PBE0-D3(BJ)//ωB97X-D3(BJ) run on gas-phase protolysis CoCp2 + N2H4 → Co(NH2NH)Cp + CpH (remark: the same calculation in ωB97M-V missed its lab check on transition metals' reaction enthalpies) finished: ΔH_rxn at 298 K = 97.0 kJ mol⁻¹
LC-ωPBE-D3(BJ)/SMD//B3LYP-D4 run on aqueous reaction HF + [BF2(OH)(OSiH3)]⁻ → [BF3(OH)]⁻ + SiH3(OH), non-ionized species at 1 mol·L⁻¹ in pure water, solvent not modeled explicitly (remark: ωB97M-V favors borates' fluorination far too much, to judge by measurements; the continuum hydrates HF too weakly; continuum solvation is poor at so high a charge) finished: reaction Gibbs energy Δ_rG at 25 °C = -46.0 kJ mol⁻¹
r2SCAN with semicore states run on a-In–Ga–Zn–O with cation ratio In:Ga:Zn = 4:1:1, In atom (bonded to 6 O at 2.12 to 2.33 Å), quenched structure 2, no defects (remark: such values missed their lab check, which had only other elements; a learned potential made the glass) finished: C_Q(¹¹⁵In) = 159 MHz
ωB97X-D3(BJ) run on gaseous InBr2, name: indium dibromide finished: net Hirshfeld charge on the In atom = 0.45 e, Hirshfeld (stockholder) charge of each Br atom = -0.22 e, net Hirshfeld spin population at the In site = 0.63, Hirshfeld ρ_s per Br atom = 0.18
ωB97M-V/SMD//B3LYP-D4 run on aqueous oxidation of the Si-C bond of Si(OSiH3)3-CH3 (a cluster model of a low-k organosilicate) by peracetic acid, 3 more waters included explicitly, 1 mol dm⁻³ etchant, oxidation proceeds stepwise (remark: this method missed its lab check; probably too high, as this functional overestimates saddles with a long O-O bond) finished: gas-phase electronic contribution to ΔG‡ at 25 °C = 103.4 kJ mol⁻¹, ΔΔG‡_solv (continuum model, 25 °C) = -6.7 kJ mol⁻¹, ZPE contribution to ΔG‡ at 25 °C = 8.2 kJ mol⁻¹, thermal enthalpy correction to ΔG‡ (excluding ZPE) at 25 °C = -5.6 kJ mol⁻¹, −TΔ‡S (25 °C) = 70.6 kJ mol⁻¹
optB88-vdW//rev-vdW-DF2 run on CH2CCHCCH adsorbed on the Ni/Si-terminated NiSi(111) surface (remark: the same calculation in rev-vdW-DF2 missed its lab check) finished: adsorption energy, with more negative values meaning stronger binding = -4.26 eV, formation energy relative to CH4(g) and H2(g) = 4.97 eV
harmonic transition-state theory on r2SCAN+rVV10//rev-vdW-DF2 run on reaction of adsorbed TiBr4 with adsorbed AlH2 to give adsorbed AlH2Br and adsorbed TiBr3 on Al-terminated γ-TiAl(110) (remark: the same calculation in rev-vdW-DF2 missed its lab check on barriers; a bond is so stretched that an adsorbate may be little more than its pieces; the energy of spin polarization is rev-vdW-DF2's; the slab's lower magnetic state isn't used) finished: log10 of the reverse rate constant in s⁻¹ at 300 °C, per site at unit coverages = 8.9
HSE06 run on GeSi3 (P-4m2), Ba on Ge's site, an ordered alloy (remark: this method missed its lab check on levels) finished: 0–0 transition energy for hole capture starting from charge state -1 = 0.54 eV, E_rel (h⁺ capture at q = -1) = 0.09 eV, average phonon energy for hole capture in charge state -1 = 29 meV, lower-bound estimate of the Huang–Rhys parameter S for hole trapping in charge state -1 = 3.0, classical NMP hole-capture barrier (initial charge state -1) = 0.59 eV, emission peak energy for radiative hole capture in charge state -1 = 0.45 eV
r2SCAN run on monoclinic HfO2 (P21/c), Pd on Hf's site, net spin 1 μB at charge -1 and 0 μB at charge -2, in a metastable form at charge -2 (remark: a lower electronic state was found; this method missed its lab check) finished: charge-state transition level (2-/-) referenced to the VBM = 2.82 eV, charge-state transition level (2-/-) under the CBM = 1.77 eV
transition-state theory on r2SCAN+rVV10 run on clean (110) surface of tungsten, MoCl5 adsorbed on a full inhibitor layer of ethanethiol (bound by EtSH → C2H5S* + ½ H2; 6.1 per nm²), 1.48 nm² periodic slab, gas held at 10 Pa (remark: not checked against measurements; each molecule is taken to wait as the bound ion; the adsorbed precursor is ionized, so this holds only at about one per cell; with estimated vibrations) finished: log₁₀ of the equilibrium fractional surface coverage of the undissociated molecule at 400 °C, reactions excluded = 0.0
ωB97X-D3(BJ) run on gaseous In(hmds), name: (bis(trimethylsilyl)amido)indium finished: indium–nitrogen distance = 2.109 Å
r2SCAN with semicore states run on a-In–Ga–Zn–O with cation ratio In:Ga:Zn = 1:1:2, O atom (bonded to 2 In and 1 Ga at 1.88 to 2.07 Å), quenched structure 3, no defects (remark: such values missed their lab check; a learned potential made the glass) finished: electric quadrupole coupling constant C_Q of the O-17 nucleus = 4.21 MHz
PBEsol run on Al vacancy on Al-terminated L12 Al3Sc(110), unreconstructed surface, lowest-energy termination (remark: the same calculation in r2SCAN missed its lab check on pure metals' adatoms) finished: migration energy barrier in the [001] direction = 0.87 eV, activation energy Q for [001] diffusion, formation plus migration, at exact stoichiometry and 300 °C = 1.29 eV, barrier height for migration crosswise to [001] = 1.06 eV, sum of formation and migration energies for diffusion across [001], stoichiometric composition at 300 °C = 1.48 eV
r2SCAN run on a-InGaO (In:Ga = 1:1), O atom (bonded to 2 Ga at 1.80 to 1.83 Å), quenched structure 4, no defects (remark: such values missed their lab check; a learned potential made the glass) finished: electric quadrupole coupling constant C_Q of the O-17 nucleus = -5.54 MHz, asymmetry parameter η of the electric field gradient tensor = 0.74
HSE06 run on H_i near the SiO2/GaN interface, both polar faces of GaN, 0.1 Å into the amorphous SiO2 from interface 2, the N face, (000-1), of GaN against SiO2, bonded to 1 N at charge +1, bonded to 1 Si at charge -1, Fermi level at the VBM of GaN, against H2 molecules (remark: one site in one model; not checked against measurements) finished: ΔH_f (q = +1) = -2.69 eV, ΔH_f (q = -1) = 4.10 eV
PBEsol run on Co cluster of 3 atoms on θ-TaN(0001) with the next N layer fully replaced by NH, unreacted on the surface (remark: the same calculation in r2SCAN+rVV10 missed its lab check; an idealized termination) finished: energy of the heaped or upright form less the flat-lying form = 2.06 eV
r2SCAN run on a-In–Ga–Zn–O with cation ratio In:Ga:Zn = 5:1:6, In atom (neighbours O at 2.05, 2.09 and 2.22 Å; nearest metal Zn at 3.09 Å; 2.04 Å from the defect) with the most spin in its sphere at an O vacancy (charge +1; the missing O was bonded to 1 In and 3 Zn; nearest metals In at 2.0 Å, Zn at 2.4 Å, Zn at 2.5 Å, Zn at 2.7 Å and Zn at 3.7 Å) (remark: a learned potential made the glass; this form is never the stable one in HSE06) finished: s contribution to the local spin moment in the PAW sphere = 0.148 electrons, spin-up minus spin-down p occupancy of the atom's PAW sphere = 0.110 electrons, l = 2 spin population in the atom's PAW augmentation sphere = -0.005 electrons
ωB97M-V//ωB97X-D3(BJ) run on gaseous TiCl(NH2)3, name: triamidochlorotitanium finished: N 2p contribution to the hole orbital after ionisation without geometry relaxation = 84 %, Ti 3d contribution to the hole orbital after ionisation without geometry relaxation = 10 %, Cl 3p contribution to the hole orbital after ionisation without geometry relaxation = 4 %, root-mean-square orbital radius r_rms of the electron removed by vertical ionization = 1.5 Å
r2SCAN run on MoP (P-6m2), free-standing 0.84 nm thick (10-10) film, 6 atomic layers, unlike faces with the top one P-terminated, with 9.7 H atoms/nm² adsorbed in an ordered layer on the top face finished: adsorption height of H relative to the highest film atom = 1.41 Å, closest contact distance from adsorbed hydrogen to any phosphorus atom = 1.41 Å
PBEsol run on wurtzite-structure GaN containing 8.33 at.% zinc and 8.33 at.% zirconium relative to total cations, cell relaxed to zero stress, single Ga40Zn4Zr4N48 SQS, lowest-energy polarization inversion path found with no imposed uniformity, 48 f.u. (remark: not checked against measurements) finished: barrier height for polarization switching = 100.6 meV per formula unit
RPBE//r2SCAN+rVV10 run on otherwise H-covered GaN(0001), reaction GaCl(g) + NH2* → NH(GaHCl)* (insertion in a surface bond) at a surface Ga atom, H on three top atoms in four, a neighbouring Ga bears H, 1.05 nm² cell (remark: not checked against measurements; the surface rearranged as it relaxed) finished: adsorption energy prior to reaction, negative for binding = -1.18 eV, reaction energy with the separated reactants as the zero of energy, to the product = 0.03 eV
rev-vdW-DF2 run on dissociation of adsorbed NiO(acac) into adsorbed NiO and adsorbed acetylacetonate on the (111) surface of Ni, acac: acetylacetonate (remark: this method puts whole depositions too far uphill) finished: reaction energy E_rxn, non-interacting separate adsorbates = 0.63 eV
PBEsol run on F on O's site in a stack of orthorhombic Hf0.5Zr0.5O2 between TiN(111) electrodes, 1.4 Å from the electrode's outer plane at interface 2, at a site bonded to 2 Hf + 3 Ti, 6.3×10¹³ per cm² (remark: one site in one model; the defect moves or rebonds away from this site) finished: electrons donated by the defect to the electrode (Bader) = 0.26, net atomic charge of F from Bader analysis = -0.84 e
ωB97M-V//ωB97X-D3(BJ) run on gaseous CH3CH2OSi(CH2CH2)(OCH2CH3)2 (remark: not checked against measurements) finished: electron affinity (adiabatic, anion rearranged) = 0.67 eV
transition-state theory on rev-vdW-DF2//r2SCAN+rVV10 run on methyl-terminated amorphous SiO2 with residual OH (2.8 Si-CH3 and 1.4 OH per nm²), a model of SiOCH, reaction O-H* + Ru(EtCp)(dmpd) → O-Ru(EtCp)* + Hdmpd (Ru(EtCp)(dmpd) = (2,4-dimethylpentadienyl)(ethylcyclopentadienyl)ruthenium) at a full inhibitor layer of (dimethylamino)trimethylsilane (bound by SiMe3(NMe2) + H* → SiC3H9* + C2H7N; 0.7 per nm²), 1.45 nm² periodic slab, gas held at 10 Pa (remark: not checked against measurements; from a constrained structure, not a true saddle; one patch of a glass that a learned potential made; the slab may have a lower form; the top may be a constrained point on the way into the layer; with estimated vibrations) finished: Arrhenius parameter E_a for the rate constant from the adsorbed state at 250 °C = 1.75 eV, log10 of the forward rate constant from the adsorbed state (s⁻¹) at 250 °C = -3.1, log10 of the reverse rate constant in s⁻¹ at 250 °C = 4.9, log10 γ (γ = reaction probability per collision) at 250 °C = -17.3
B2GP-PLYP-D3(BJ)//ωB97X-D3(BJ) run on gas-phase dissociative electron attachment e⁻ + SiMe2(OSiMe3) → SiMe2 + OSiMe3⁻ (remark: not checked against measurements) finished: minimum energy thermochemically required for the reaction at 0 K = 1.73 eV
PBEsol on HSE06 geometries run on β-Si3N4, Va_N-C_N associate, charge -1, spin 1/2, on the N site with 3 Si at a mean 1.73 Å and the N site with 3 Si at a mean 1.74 Å, about Cs symmetry, nucleus: N with 3 Si at 1.72 to 1.75 Å, 1.75 Å from the atom with the most spin, mean of 2 alike finished: ¹⁴N isotropic hyperfine coupling constant = 12.2 MHz, ¹⁴N dipolar HFCC A_dip (A∥ = A_iso + 2A_dip) = 1.75 MHz, ¹⁴N nuclear quadrupole coupling constant = -2.27 MHz, net unpaired spin inside the atomic Voronoi polyhedron = 0.036 electrons
r2SCAN run on hydrogen interstitial at the Σ75 asymmetric grain boundary (3 -4 0)/(2 -11 10) in face-centered cubic copper, misorientation angle 52.2°, rank 3 among 151 sites, lowest MLIP energy first, solute density 1.04 nm⁻² (remark: may depend on the cell's size) finished: shortest H-Cu contact = 1.71 Å, Q_Bader of solute H = -0.28 e, Voronoi volume of the H solute = 7.7 Å³
harmonic transition-state theory on r2SCAN+rVV10//rev-vdW-DF2 run on the reaction Ru(chd)(CO)3* → Ru(chd)(CO)2* + CO* on Ru(10-15), chd: 1,3-cyclohexadiene (remark: the same calculation in rev-vdW-DF2 missed its lab check on barriers; it probably has a faster way to split) finished: decadic logarithm of the forward rate coefficient in s⁻¹ at 200 °C = 12.5, decadic logarithm of the forward rate coefficient in s⁻¹ at 300 °C = 12.6, decadic logarithm of the forward rate coefficient in s⁻¹ at 400 °C = 12.7, log10 of the reverse rate constant in s⁻¹ at 300 °C, per site at unit coverages = -5.1, log10 of the reactive uptake coefficient per gas-surface collision at T = 300 °C = 0.0
ωB97M-V//ωB97X-D3(BJ) run on gas-phase dissociation BMe2Et → BMeEt + CH3 (remark: not checked against measurements) finished: dissociation energy at 0 K = 4.47 eV
harmonic transition-state theory on r2SCAN+rVV10//rev-vdW-DF2 run on the reaction Rh(cod)(Cp)* → Rh(cyclo[CCHCHCHCH])(cod)* + H* on Rh(111) precovered with 1.3 (Cp) per nm², 1.57 nm² cell, cod: 1,5-cyclooctadiene (remark: the same calculation in rev-vdW-DF2 missed its lab check on clean surfaces' barriers; any barrier to entering the layer is left out; the slab's lower magnetic state isn't used; may be too fast, as any rise to the separated fragments isn't counted) finished: log10 γ (reaction probability per gas-phase collision with the surface, no blocking by the layer, 300 °C) = 0.0
a mean-field microkinetic model on rev-vdW-DF2 (worse than guessing on published processes) run on Mo thermal ALD process MoO2I2/1,3-cyclohexadiene on Mo(110), doses: 10 Pa for 2 s then 100 Pa for 10 s, with 5 s purges, chd: 1,3-cyclohexadiene (remark: this model missed its lab check; saturation is unsure, as dense layers rebuild the surface; no growth of Mo; that may be false, as this functional puts deposition too far uphill; not yet steady) finished: net Mo atom uptake per ALD cycle at 200 °C = 0.0070 atoms/nm²